| compound | symmetry | system | functional | remark | result |
|---|---|---|---|---|---|
| S2SbSc4 | P21/m, No. 11 | neutral Sc vacancy defect (Vac_Sc) (4-fold site), supercell size: 28 atoms | HSE12s | - | density of states within about 0.4 eV of the Fermi level 0.428 states/eV per atom |
| NNi6Pd2(111) surface | Fm-3m, No. 225 | 8.4 Å thick film | BLYP | doubtful: it includes the strain energy of another functional's geometry | surface energy 1.33 J/m² |